Computed values

ωB97X-D3(BJ) predicts that gaseous Ta(CF3)Cl4 (name: tetrachloro(trifluoromethyl)tantalum) has a largest Cl–Ta–Cl bond angle of 164 deg.